| Formula | Space group | Functional | Average volume per atom [Å3/atom] |
|---|---|---|---|
| FeMnNb2 | #123 | DFT (PBEsol) | 13.8 |